Q: What does r²SCAN+rVV10 give for Ge4Se3S (R3m)?
A: The V/N is 22.3 Å³/atom.